Simulation summary

atomic F adsorbed on Ru/Si-terminated CsCl-type RuSi(110) precovered with 14.4 F per nm², 0.97 nm² cell / r²SCAN+rVV10//rev-vdW-DF2 (remark: the same calculation in rev-vdW-DF2 missed its lab check on clean surfaces; the surface itself rearranges; the layer rearranges into a lower form than its reference; an adsorbed state may be short-lived; the layer has a lower arrangement that the search missed; the search may have missed a lower arrangement of the layer; may include a further rebuilding of the surface; the layer is metastable) / adsorption energy (negative if bound): -4.24 eV
V_O + N near the interface of m-HfO2(001) on amorphous SiO2, 0.8 Å into the monoclinic HfO2 from interface 2 / hybrid DFT (HSE06) (remark: one site in one model; shallow levels aren't counted; the passivant doesn't stay bonded at the defect; includes a wider rearrangement of the stack; a more oxidized form may be more stable) / stable charge with the Fermi level at the VBM of monoclinic HfO2: 5 e / stable charge with the Fermi level at the CBM of monoclinic HfO2: -1 e
SiH3CH3* dissociation to SiH2CH3* and H* on the Co/Si-terminated CoSi(100) surface at a preadsorbed Co coverage of 20.5 nm⁻², 1.17 nm² cell / RPBE//rev-vdW-DF2 (remark: an adsorbed state may be short-lived; only an estimate, as no saddle converged) / reverse activation barrier from the separately adsorbed products: 0.88 eV
the reaction Al(C2H5)2(Cp)* → Al(C2H5)2* + (Cp)* on Al/Cu-terminated η2-CuAl(001) (axes b < c < a) / optB88-vdW//rev-vdW-DF2 (remark: the same calculation in rev-vdW-DF2 missed its lab check) / energy of the transition state relative to the gas-phase reactant: -1.40 eV
the aqueous cleavage of the Ge-Cl bond of Ge(OH)3-Cl by HCl, 3 further explicit waters, etchant at 1 mol/L, its parts already together, associative path / ωB97M-V/C-PCM//B3LYP-D4 (remark: this method missed its lab check; in ωB97M-V/SMD it lies below a neighboring minimum, so is no barrier from that side) / Gibbs energy of the first transition state relative to the separated reactants (Ge-Cl forms, 25 °C): 18.7 kJ/mol / Gibbs energy of the second transition state relative to the separated reactants (Ge-Cl breaks, 25 °C): 19.0 kJ/mol
bixbyite indium sesquioxide (Ia-3), Cd atom occupying an In lattice site (Cd_In), on the In site with 6 O neighbours at a mean 2.19 Å, net spin 1 μB at charge 0 and 0 μB at charge -1 / HISS (remark: the host also self-traps holes; from an extrapolated curve; such barriers missed their lab check, and real ones can be far lower) / classical capture barrier from the configuration-coordinate curves (hole capture at charge -1): 0.07 eV
amorphous 2:3:1 indium-gallium-zinc oxide, Ga atom (neighbours O at 1.85, 1.88, 1.89 and 1.91 Å; nearest metal Zn at 2.93 Å; 2.15 Å from the defect) at an O vacancy (charge +2; the missing O was bonded to 1 In and 2 Ga; nearest metals Ga at 1.9 Å, In at 2.0 Å, Ga at 2.2 Å, In at 2.9 Å and Ga at 3.6 Å) / DFT (r2SCAN) (remark: such values missed their lab check; a learned potential made the glass; includes a lasting rearrangement of the glass) / quadrupole coupling C_Q of ⁷¹Ga: 29.6 MHz / field-gradient asymmetry η: 0.38
amorphous HfO2 surface at a coverage of 6.7 OH per nm², S atom (bonded to O and 2 Cl) of intact adsorbed SOCl2, coverage 0.84 per nm² / PBEsol ΔSCF on r²SCAN+rVV10 geometries (remark: not checked against measurements; one small patch, and a learned potential made the glass; at best metastable, as a reacted form is lower; less sure, as electrons probably drifted into a level that the hole pulls down) / core-level S 2p3/2 binding-energy shift (relative to S bonded to O and 2 Cl in gaseous SOCl2): -2.16 eV
dangling bond on twofold Hf-coordinated O with H added near the interface between amorphous HfO2 and a MoS2 monolayer, 1.2 Å into the amorphous HfO2 from interface 1 / HSE06+D3(BJ) (remark: one site in one model) / net spin moment (charge state 0): 0.00 μB
wurtzite AlN alloyed with Li and Ti at 8.33% and 16.7% of the cation sites, respectively, stress-free, one quasi-random Al36Ti8Li4N48 cell, uniform polarization reversal through the layered hexagonal structure / DFT-PBEsol (remark: not checked against measurements) / switching barrier: 63.8 meV per formula unit / energy of the reversed state relative to the start, with the dopants left in place: -2.3 meV per formula unit / spontaneous polarization (half the charge switched along c): 127.2 μC/cm²
wurtzite zinc(II) oxide (P6_3mc), Si–Ag complex (Si_Zn–Ag_Zn), charge +1, atom: O with 1 Si at 1.66 Å and 3 Zn at 2.13 to 2.17 Å, 1.7 Å from the defect / PBEsol ΔSCF on r²SCAN geometries (remark: such values missed their lab check) / core-level O 1s binding-energy shift (relative to the perfect crystal): 1.56 eV
monoclinic (P21/c) HfO2 with La on 6.25% of the cation sites and compensating vacancies on 1.56% of the O sites, with the dopants filling adjacent cation planes in turn, normal to the polar phase's b axis, stress-free, Hf30La2O63 cell / hybrid DFT (HSE06) (remark: not checked against measurements) / mean optical permittivity: 4.25
amorphous 3:1:1 indium-gallium-zinc oxide, O atom (bonded to 3 In; 3.29 Å from the defect) at an O vacancy (charge 0; the missing O was bonded to 4 In; nearest metals In at 1.8 Å, In at 1.9 Å, In at 2.3 Å, In at 2.8 Å and Zn at 3.8 Å) / DFT (r2SCAN) (remark: such values missed their lab check; a learned potential made the glass; the structure isn't a minimum in HSE06; includes a lasting rearrangement of the glass) / quadrupole coupling C_Q of ¹⁷O: 3.73 MHz / field-gradient asymmetry η: 0.60
InAs (F-43m) with Mn replacing 3.12% of the In atoms (5.6×10²⁰ cm⁻³), periodic array of neutral dopants, at the undoped r2SCAN+rVV10 lattice, no spin-orbit coupling / TASK on r²SCAN geometries (remark: not checked against measurements) / mean energy of the minority-spin Mn d level in the conduction band (above the valence band edge): 2.68 eV / bottom of the minority-spin Mn d level in the conduction band (above the valence band edge): 2.44 eV / top of the minority-spin Mn d level in the conduction band (above the valence band edge): 2.99 eV / filling of the minority-spin Mn d level in the conduction band: 0.0 % / share on Mn of the minority-spin Mn d level in the conduction band: 41 %
SiO2(101) (α-cristobalite, 4.9 single silanols/nm²), band of the Si-O stretch of OH bonded to Si (mixed with the motion of the slab's own bonds; bend of OH bonded to Si; the higher in wavenumber of 2 such; 4 modes per cell) at the reacting site before the step Ga-O-H* + HfCl4 → Ga-O-HfCl3* + HCl (earlier: GaMe3 binds at O-H and loses Me as CH4, then H2O replaces the grafted group's Me with OH, releasing CH4 (twice)), 1.6 nm² cell / r²SCAN+rVV10 (remark: not checked against measurements) / infrared intensity (per cell, field normal to the surface): 55 km/mol
iridium monosilicide (Pnma), Nb atom occupying an Ir lattice site (Nb_Ir) / PBEsol on r²SCAN geometries (remark: not checked against measurements) / solution energy (against bulk Nb and bulk Ir): 0.84 eV
Mo(cyclo[CCHCHCHCHCH]) adsorbed on Si-terminated Mo3Si(110) precovered with 17.7 Si per nm², 1.35 nm² cell / RPBE//rev-vdW-DF2 (remark: the same calculation in rev-vdW-DF2 missed its lab check on clean surfaces; the surface itself rearranges; the layer rearranges into a lower form than its reference; the search may have missed a lower arrangement of the layer) / formation energy (against Mo(s), CH4(g) and H2(g)): 7.14 eV / change in adsorption energy from the clean surface (positive if weaker): -0.40 eV
wurtzite beryllia (P6_3mc), Hf in an interstitial position (Hf_i), in the lowest form on its migration path / DFT-PBEsol (remark: a rival form or path lies close; not checked against measurements) / relaxation volume (charge +4, Fermi level at the valence band top): 26.6 Å³ / relaxation volume (charge +4, Fermi level at the conduction band bottom): 57.4 Å³
homogeneous gas reaction in which SiF4 and SiH2I2 swap ligands to yield SiF3I and SiH2FI / ωB97M-V//ωB97X-D3(BJ) / Eckart tunneling factor at the highest transition state (100 °C): 1 / Eckart tunneling factor at the highest transition state (200 °C): 1 / Eckart tunneling factor at the highest transition state (300 °C): 1 / Eckart tunneling factor at the highest transition state (400 °C): 1
amorphous 10:1:1 indium-gallium-zinc oxide, O atom (bonded to 3 In; 3.84 Å from the defect) at an O vacancy holding one H (charge -1; as H on metal; the missing O was bonded to 3 In; nearest metals In at 1.8 Å, In at 2.2 Å, In at 2.2 Å, In at 2.9 Å and In at 3.6 Å) / LAK on r²SCAN geometries (remark: such values missed their lab check; a learned potential made the glass; it may ionize in a larger cell; metals trap two of the electrons, and in HSE06 such forms are almost never as stable as charge +1) / quadrupole coupling C_Q of ¹⁷O: 5.21 MHz
copper (Fm-3m), interstitial He at the dislocation whose line lies at 60° to its 1/2⟨110⟩ Burgers vector, Burgers vector 1/2⟨110⟩, line along ⟨110⟩, glide plane (111), one defect per 7.6 Å of line / DFT-PBEsol / distance from He to its nearest atom (at the core): 1.78 Å / Löwdin charge of He (at the core): 0.06 e / distance of its best site from the core's centre: 2.5 Å / excess Voronoi volume of its best site in the clean core: 3.7 %
nitrogen at a Σ3 (112)[1-10] symmetrical tilt grain boundary in face-centered cubic iridium, interstitial, 1.38 solute atoms per nm² / PBEsol + Landauer transport (remark: the same calculation in r2SCAN missed its lab check on pure metals' clean boundaries; may not be converged) / specific resistance added to the clean boundary's: -0.063 fΩ m² / specific resistance: 0.499 fΩ m² / mean electron reflection probability: 50.1 % / Landauer conductance per area: 1.003 ×10¹⁵ S/m²
the reaction RhCp(CO)2* + O* → Rh(cyclo[CCHCHCHCH])(CO)2* + OH* on Rh(100) / optB88-vdW//rev-vdW-DF2 (remark: the same calculation in rev-vdW-DF2 missed its lab check; an adsorbate's ring lies on the surface, and has nearly left its metal) / activation barrier from the separately adsorbed reactants: 1.20 eV
Cr at the Mo(110)/TaN(0001) coincidence interface with Ta-terminated WC-type TaN, one solute atom per 1.05 nm², matched at 15:14 surface cells, rotated by 0.4°, TaN strained by 1.4% and -0.7% / DFT-PBEsol (remark: not checked against measurements; an idealized interface, with no sites tried inside the TaN) / segregation energy from a substitutional site in bulk Mo (negative if bound) (most stable site): -0.01 eV
reaction Al(CH3)3* → Al(CH3)2* + CH3* on Al/Rh-terminated RhAl(110) precovered with 3.0 PF3 per nm², 1.01 nm² cell / optB88-vdW//rev-vdW-DF2 (remark: the same calculation in rev-vdW-DF2 missed its lab check on clean surfaces' barriers; the clean surface's value is doubtful) / energy of the transition state less that on the clean surface, both relative to the gas: 0.20 eV
Ti(CH2)(CH3)* dissociation into Ti(CH3)* and CH2* on the Si/Ti-terminated Ti5Si3(0001) surface / harmonic transition-state theory on rev-vdW-DF2 (remark: this method missed its lab check on barriers; the program warned about an electronic state) / log10 of the forward rate constant in s⁻¹ (200 °C): 12.3 / log10 of the forward rate constant in s⁻¹ (300 °C): 12.4 / log10 of the forward rate constant in s⁻¹ (400 °C): 12.5 / log10 of the backward rate constant in s⁻¹ (300 °C, per site at unit coverages): 9.4
amorphous 3:2:1 indium-gallium-zinc oxide, In atom (with a share of the trapped electrons; neighbours O at 2.15, 2.25 and 2.32 Å; nearest metal Ga at 2.67 Å; 3.34 Å from the defect) at interstitial H (charge -1; as a hydroxyl; nearest metals Ga at 2.4 Å, Ga at 2.5 Å, In at 2.6 Å, In at 2.9 Å and Ga at 3.3 Å) / DFT (r2SCAN) (remark: not checked against measurements; a learned potential made the glass; metals trap two of the electrons, and in HSE06 such forms are almost never as stable as charge +1; without the cell's charged background, about 0.2 eV higher per unit of positive charge; with the core hole its sign may differ) / initial-state In 1s binding-energy shift (relative to its element's mean in the defect-free film): 0.23 eV / initial-state In 1s binding-energy shift (relative to the same atom without the defect): -0.17 eV
gaseous TaS, name: tantalum monosulfide / G0W0@ωB97X-D3(BJ)//ωB97X-D3(BJ) (remark: not checked against measurements; a ground state's spin is unsure) / binding energy of occupied level 1 (counted from the highest, with levels of like energy grouped): 7.4 eV / binding energy of occupied level 2 (counted from the highest, with levels of like energy grouped): 7.8 eV / binding energy of occupied level 3 (counted from the highest, with levels of like energy grouped): 8.1 eV / binding energy of occupied level 4 (counted from the highest, with levels of like energy grouped): 10.2 eV / binding energy of occupied level 5 (counted from the highest, with levels of like energy grouped): 11.1 eV / binding energy of occupied level 6 (counted from the highest, with levels of like energy grouped): 20.2 eV
gaseous Co(CO)(NO)(N2), name: carbonyl(dinitrogen)(nitrosyl)cobalt / ωB97M-V//ωB97X-D3(BJ) (remark: not checked against measurements; unsure, as CCSD(T) disagrees; spin-contaminated) / adiabatic ionization energy: 7.03 eV
a Ge vacancy near the interface of SiO2 on Si0.75Ge0.25(001) strained to Si, 6.1 Å into the Si0.75Ge0.25 from interface 2, at a site bonded to 1 Ge + 3 Si, Fermi level at the VBM of Si0.75Ge0.25, against Ge / DFT (r2SCAN) (remark: one site in one model; a nearby site is lower; a lower state of another sort isn't counted; not checked against measurements) / formation energy (charge +1): 3.80 eV / formation energy (charge 0): 3.64 eV
amorphous Ga-Zn-O with Ga:Zn = 5:1, Ga atom (neighbours O at 1.81, 1.82 and 1.87 Å; nearest metal Ga at 2.80 Å; 1.83 Å from the defect) with the most spin in its sphere at an O vacancy with one H 2.5 Å away (charge 0; as H on metal; the missing O was bonded to 2 Ga and 1 Zn; the metals nearest to the vacant site are Ga at 1.7 Å, Ga at 1.8 Å, Zn at 2.4 Å, Ga at 2.9 Å and Ga at 3.1 Å) / LAK on r²SCAN geometries (remark: a learned potential made the glass; this form is never the stable one in HSE06) / net s spin on the atom (in its PAW sphere): 0.061 electrons / net p spin on the atom (in its PAW sphere): 0.102 electrons / net d spin on the atom (in its PAW sphere): 0.013 electrons
rock-salt MgO with 2 B for Mg and 2 N for O in 16 formula units, lowest arrangement found, stress-free, space group Cc, pseudocubic axes a ≤ b ≤ c / DFT-PBEsol (remark: not checked against measurements; the rock-salt cell is probably only metastable) / lattice constant a: 4.213 Å / lattice constant b: 4.241 Å / lattice constant c: 4.241 Å / volume per formula unit: 18.94 Å³ / largest deviation of a cell angle from 90°: 0.7 degrees